DFT results

Task: estimate the DFT (r2SCAN) result for Ag2SnSr2 (C2/c).
Answer: ratio of absorption cross-section to particle volume for a small sphere suspended in water at wavelengths of 400 to 700 nm 25 μm²/μm³ and ratio of absorption cross-section to particle volume for a small sphere suspended in water at wavelengths of 700 to 1350 nm 5.2 μm²/μm³

Task: estimate the DFT (r2SCAN) result for Cu2IrY2 (C2/m).
Answer: ratio of absorption cross-section to particle volume for a small sphere suspended in water at wavelengths of 400 to 700 nm 16 μm²/μm³ and ratio of absorption cross-section to particle volume for a small sphere suspended in water at wavelengths of 700 to 1350 nm 5.5 μm²/μm³

Task: estimate the DFT (r2SCAN) result for In2NSr6 (Fm-3m).
Answer: ratio of absorption cross-section to particle volume for a small sphere suspended in water at wavelengths of 400 to 700 nm 24 μm²/μm³ and ratio of absorption cross-section to particle volume for a small sphere suspended in water at wavelengths of 700 to 1350 nm 6.0 μm²/μm³

Q: What does DFT (r2SCAN) give for CHfSbTi (P-6m2)?
A: The ratio of absorption cross-section to particle volume for a small sphere suspended in water at wavelengths of 400 to 700 nm is 18 μm²/μm³ and the ratio of absorption cross-section to particle volume for a small sphere suspended in water at wavelengths of 700 to 1350 nm is 5.5 μm²/μm³.

Task: estimate the DFT (r2SCAN) result for SrTaNbIr2 (I-4m2).
Answer: ratio of absorption cross-section to particle volume for a small sphere suspended in water at wavelengths of 400 to 700 nm 13 μm²/μm³ and ratio of absorption cross-section to particle volume for a small sphere suspended in water at wavelengths of 700 to 1350 nm 7.8 μm²/μm³

Q: What does DFT (r2SCAN) give for Ag5Au4Zn2 (P2/m)?
A: The ratio of absorption cross-section to particle volume for a small sphere suspended in water at wavelengths of 400 to 700 nm is 29 μm²/μm³ and the ratio of absorption cross-section to particle volume for a small sphere suspended in water at wavelengths of 700 to 1350 nm is 2.1 μm²/μm³.

Q: What does DFT (r2SCAN) give for Al5BaSc4 (P4/mmm)?
A: The ratio of absorption cross-section to particle volume for a small sphere suspended in water at wavelengths of 400 to 700 nm is 16 μm²/μm³ and the ratio of absorption cross-section to particle volume for a small sphere suspended in water at wavelengths of 700 to 1350 nm is 4.1 μm²/μm³.

Q: What does DFT (r2SCAN) give for La3NiPd (P21/m)?
A: The ratio of absorption cross-section to particle volume for a small sphere suspended in water at wavelengths of 400 to 700 nm is 20 μm²/μm³ and the ratio of absorption cross-section to particle volume for a small sphere suspended in water at wavelengths of 700 to 1350 nm is 4.5 μm²/μm³.

Q: What does DFT (r2SCAN) give for B2Ru2Th (Fddd)?
A: The ratio of absorption cross-section to particle volume for a small sphere suspended in water at wavelengths of 400 to 700 nm is 10 μm²/μm³ and the ratio of absorption cross-section to particle volume for a small sphere suspended in water at wavelengths of 700 to 1350 nm is 4.0 μm²/μm³.

Task: estimate the DFT (r2SCAN) result for P2Pd8Si (C2/m).
Answer: ratio of absorption cross-section to particle volume for a small sphere suspended in water at wavelengths of 400 to 700 nm 18 μm²/μm³ and ratio of absorption cross-section to particle volume for a small sphere suspended in water at wavelengths of 700 to 1350 nm 5.5 μm²/μm³

Q: What does DFT (r2SCAN) give for AuCu6Ga2 (Immm)?
A: The ratio of absorption cross-section to particle volume for a small sphere suspended in water at wavelengths of 400 to 700 nm is 22 μm²/μm³ and the ratio of absorption cross-section to particle volume for a small sphere suspended in water at wavelengths of 700 to 1350 nm is 2.3 μm²/μm³.

Task: estimate the DFT (r2SCAN) result for Ir2RhTi3 (Cmmm).
Answer: ratio of absorption cross-section to particle volume for a small sphere suspended in water at wavelengths of 400 to 700 nm 9.1 μm²/μm³ and ratio of absorption cross-section to particle volume for a small sphere suspended in water at wavelengths of 700 to 1350 nm 5.1 μm²/μm³

Task: estimate the DFT (r2SCAN) result for Ni8Si2Zn (C2/m).
Answer: ratio of absorption cross-section to particle volume for a small sphere suspended in water at wavelengths of 400 to 700 nm 22 μm²/μm³ and ratio of absorption cross-section to particle volume for a small sphere suspended in water at wavelengths of 700 to 1350 nm 4.8 μm²/μm³

Task: estimate the DFT (r2SCAN) result for Mg3Zn2 (Immm).
Answer: ratio of absorption cross-section to particle volume for a small sphere suspended in water at wavelengths of 400 to 700 nm 6.7 μm²/μm³ and ratio of absorption cross-section to particle volume for a small sphere suspended in water at wavelengths of 700 to 1350 nm 2.4 μm²/μm³

Task: estimate the r²SCAN+rVV10 result for I2IrTh2 (C2/m).
Answer: ratio of absorption cross-section to particle volume for a small sphere suspended in water at wavelengths of 400 to 700 nm 7.9 μm²/μm³ and ratio of absorption cross-section to particle volume for a small sphere suspended in water at wavelengths of 700 to 1350 nm 9.1 μm²/μm³

Task: estimate the DFT (r2SCAN) result for Ag3SiS4 (I-42m).
Answer: ratio of absorption cross-section to particle volume for a small sphere suspended in water at wavelengths of 400 to 700 nm 2.5 μm²/μm³ and ratio of absorption cross-section to particle volume for a small sphere suspended in water at wavelengths of 700 to 1350 nm 18 μm²/μm³

Q: What does DFT (r2SCAN) give for AlIn2Sr2 (C2/m)?
A: The ratio of absorption cross-section to particle volume for a small sphere suspended in water at wavelengths of 400 to 700 nm is 16 μm²/μm³ and the ratio of absorption cross-section to particle volume for a small sphere suspended in water at wavelengths of 700 to 1350 nm is 5.2 μm²/μm³.

Task: estimate the DFT (r2SCAN) result for CoP2U (P4/nmm).
Answer: ratio of absorption cross-section to particle volume for a small sphere suspended in water at wavelengths of 400 to 700 nm 14 μm²/μm³ and ratio of absorption cross-section to particle volume for a small sphere suspended in water at wavelengths of 700 to 1350 nm 5.1 μm²/μm³

Task: estimate the DFT (r2SCAN) result for Ba2InSi3Zn4 (P-4m2).
Answer: ratio of absorption cross-section to particle volume for a small sphere suspended in water at wavelengths of 400 to 700 nm 11 μm²/μm³ and ratio of absorption cross-section to particle volume for a small sphere suspended in water at wavelengths of 700 to 1350 nm 6.7 μm²/μm³

Task: estimate the DFT (r2SCAN) result for Ga2GePt8 (C2/m).
Answer: ratio of absorption cross-section to particle volume for a small sphere suspended in water at wavelengths of 400 to 700 nm 15 μm²/μm³ and ratio of absorption cross-section to particle volume for a small sphere suspended in water at wavelengths of 700 to 1350 nm 4.5 μm²/μm³

Task: estimate the r²SCAN+rVV10 result for As3SbSe2Y6 (C2/m).
Answer: ratio of absorption cross-section to particle volume for a small sphere suspended in water at wavelengths of 400 to 700 nm 9.8 μm²/μm³ and ratio of absorption cross-section to particle volume for a small sphere suspended in water at wavelengths of 700 to 1350 nm 16 μm²/μm³

Task: estimate the DFT (r2SCAN) result for YAgP2 (P4/nmm).
Answer: ratio of absorption cross-section to particle volume for a small sphere suspended in water at wavelengths of 400 to 700 nm 17 μm²/μm³ and ratio of absorption cross-section to particle volume for a small sphere suspended in water at wavelengths of 700 to 1350 nm 7.5 μm²/μm³

Q: What does DFT (r2SCAN) give for GeRuSc (P-62m)?
A: The ratio of absorption cross-section to particle volume for a small sphere suspended in water at wavelengths of 400 to 700 nm is 11 μm²/μm³ and the ratio of absorption cross-section to particle volume for a small sphere suspended in water at wavelengths of 700 to 1350 nm is 3.2 μm²/μm³.

Q: What does DFT (r2SCAN) give for In2LaMg2 (P4/nmm)?
A: The ratio of absorption cross-section to particle volume for a small sphere suspended in water at wavelengths of 400 to 700 nm is 15 μm²/μm³ and the ratio of absorption cross-section to particle volume for a small sphere suspended in water at wavelengths of 700 to 1350 nm is 5.3 μm²/μm³.

Q: What does DFT (r2SCAN) give for Co6Sn6Y (P6/mmm)?
A: The ratio of absorption cross-section to particle volume for a small sphere suspended in water at wavelengths of 400 to 700 nm is 11 μm²/μm³ and the ratio of absorption cross-section to particle volume for a small sphere suspended in water at wavelengths of 700 to 1350 nm is 5.2 μm²/μm³.

Q: What does DFT (r2SCAN) give for Cr2CoRh (I4/mmm)?
A: The ratio of absorption cross-section to particle volume for a small sphere suspended in water at wavelengths of 400 to 700 nm is 9.4 μm²/μm³ and the ratio of absorption cross-section to particle volume for a small sphere suspended in water at wavelengths of 700 to 1350 nm is 3.9 μm²/μm³.

Q: What does DFT (r2SCAN) give for Au3Sc2Zn (P-3m1)?
A: The ratio of absorption cross-section to particle volume for a small sphere suspended in water at wavelengths of 400 to 700 nm is 27 μm²/μm³ and the ratio of absorption cross-section to particle volume for a small sphere suspended in water at wavelengths of 700 to 1350 nm is 4.7 μm²/μm³.

Task: estimate the DFT (r2SCAN) result for BaGe2Ni4Sr (P-6m2).
Answer: ratio of absorption cross-section to particle volume for a small sphere suspended in water at wavelengths of 400 to 700 nm 27 μm²/μm³ and ratio of absorption cross-section to particle volume for a small sphere suspended in water at wavelengths of 700 to 1350 nm 7.1 μm²/μm³

Task: estimate the DFT (r2SCAN) result for Al3AuCa3 (C2/m).
Answer: ratio of absorption cross-section to particle volume for a small sphere suspended in water at wavelengths of 400 to 700 nm 27 μm²/μm³ and ratio of absorption cross-section to particle volume for a small sphere suspended in water at wavelengths of 700 to 1350 nm 5.9 μm²/μm³

Task: estimate the DFT (r2SCAN) result for YAu2 (Cmcm).
Answer: ratio of absorption cross-section to particle volume for a small sphere suspended in water at wavelengths of 400 to 700 nm 31 μm²/μm³ and ratio of absorption cross-section to particle volume for a small sphere suspended in water at wavelengths of 700 to 1350 nm 3.9 μm²/μm³

Task: estimate the DFT (r2SCAN) result for AlHfMo (Imma).
Answer: ratio of absorption cross-section to particle volume for a small sphere suspended in water at wavelengths of 400 to 700 nm 14 μm²/μm³ and ratio of absorption cross-section to particle volume for a small sphere suspended in water at wavelengths of 700 to 1350 nm 4.2 μm²/μm³

Q: What does DFT (r2SCAN) give for La2AgIn3 (P3m1)?
A: The ratio of absorption cross-section to particle volume for a small sphere suspended in water at wavelengths of 400 to 700 nm is 16 μm²/μm³ and the ratio of absorption cross-section to particle volume for a small sphere suspended in water at wavelengths of 700 to 1350 nm is 3.5 μm²/μm³.